First-principles data

formula & symmetry & case & functional & remark & result \\
\hline
cubic BAs & F-43m & As on B's site, in its lowest form at each charge & DD-r2SCAN & not checked against measurements & diagonal component of the isotropic elastic dipole tensor, P_11 = P_22 = P_33 (charge state +1, E_F at VBM, positive for lattice expansion) 16.1 eV \\
tungsten & Im3̄m, no. 229 & sheared along [111̄] on (112), cell otherwise free to relax & RPBE & the same calculation in r2SCAN missed its lab check; in r2SCAN an instability sets in before the peak & theoretical strength in shear τ_th (first local maximum of the Cauchy stress) 25.2 GPa \\